LAK run on ordered Sn0.5Ge0.5S0.5Se0.5 in R3m, neutral missing sulfur atom, 28-atom cell, chemical potentials of the pure elements (remark: doubtful: it includes the strain energy of another functional's geometry) finished: E_form = 1.81 eV